formula, symmetry, case, functional, remark, result
Sc2Zr2Co2In5, P2/m, (100) surface, DFT (r2SCAN), -, γ_surf 1.1 J m⁻²
chalcopyrite-type LiPN2, -, -, DFT (r2SCAN), -, r2SCAN electronic dielectric constant 3.99
Sr5Ge3, I4/mcm, -, DFT (r2SCAN), -, magnetization M 0.0 Bohr magnetons per atom
Zr2Ni2Pd, P4/mbm, -, DFT (r2SCAN), -, bulk modulus 161 GPa
Ti3PO2, P-3m1, -, DFT (r2SCAN), -, largest atomic magnetic moment 0.82 Bohr magnetons; μ_0M_s 0.00 T; absolute value of the spin polarization at EF 0.00 %; min(E_non-FM) − EFM -22 meV per magnetic atom
Ca4PdO6, R-3c, -, DFT (r2SCAN), -, "a-axis lattice thermal conductivity at 300 K (r2SCAN, phonon BTE) 3.46 W/mK; κph(300 K) parallel to b from the Peierls–Boltzmann equation at the r²SCAN level 3.46 W/mK; c-axis lattice thermal conductivity at 300 K from the Boltzmann transport equation with r2SCAN 5.45 W/mK; Λ at κ_cum/κL = 0.5 (r2SCAN phonon BTE, 300 K) 13.7 nm; average lattice thermal conductivity κL at 300 K without isotope scattering (Boltzmann transport equation, r2SCAN) 4.15 W/mK; four-phonon scattering rate of heat-carrying phonons normalized to their total rate at 300 K (Boltzmann equation, r2SCAN functional) 9.0 %"
TbPdCu4, P-6m2, -, DFT (r2SCAN), 4f moments left out, magnetization M 0.0 Bohr magnetons per atom
ordered Ga0.75Al0.25N, Pm, -, "MPB, on r2SCAN with the gap of HSE06", -, smallest distance between the centers of two waveguides for 532 nm light 772 nm
orthorhombic lanthanum orthotantalate, -, -, phonons at Γ and the response to a field (r2SCAN), -, static dielectric constant εs (AMSET input) 48.6; effective polar-mode energy Epo 66 meV
TiV3Zn2C2, P3m1, -, "phonons alone in r2SCAN, at 300 K", -, "electron mean free path λ at 300 K (r2SCAN, with any SOC correction) 2.6 nm; intrinsic (phonon-limited) resistivity ρ at 300 K 84.66 micro-ohm cm"
Hg2Cd2ZnTe5, C2, temperature: 300, "derived from AMSET without the carriers' screening of phonons (r2SCAN's bands fitted to HSE06's, with spin-orbit coupling), and from the phonons' Boltzmann equation (r2SCAN+rVV10)", -, peak p-type ZT at 900 K with the lattice thermal conductivity scaled from 300 K 1.93
AgMg2GaTe4, I-4, temperature: 300, Boltzmann equation in r2SCAN, -, "isotropic average of the lattice thermal conductivity at 300 K at the r2SCAN level 2.87 W/mK; lowest directional κL at 300 K (r2SCAN, phonon BTE) 2.49 W/mK; max-to-min anisotropy ratio of the phonon thermal conductivity at 300 K from r²SCAN BTE calculations 1.23; r2SCAN Boltzmann-equation mean phonon linewidth relative to frequency at 300 K 1.58 %; wave-like tunneling fraction of the lattice thermal conductivity at 300 K from the Boltzmann transport equation with r2SCAN 2.44 %"
K2Ti(AsO4)2, P-3, -, "r2SCAN with the gap of HSE06, with independent particles", -, largest principal refractive index in the long-wavelength limit 1.72; single-oscillator energy E0 9.0 eV
Na2HgGeO4, I-4, -, DFT (r2SCAN), -, static dielectric constant ε0 9
niobium diarsenide, C2/m, -, DFT (r2SCAN), -, modulus of rigidity (G) 97 GPa; Young's modulus of elasticity 235 GPa
B1 baria, -, -, DD-RSH-CAM with spin-orbit coupling, -, calculated difference between the lowest direct and fundamental band gaps (E_dir − Eg) in DD-RSH-CAM 0.00 eV